DFT-r2SCAN gives LiMgPt in F-43m, No. 216 a net magnetic moment μ of 0.0 μ_B/atom.
DFT-r2SCAN predicts that Na5TiNb3O12 in P3, No. 143 has a net magnetic moment μ of 0.0 μ_B/atom.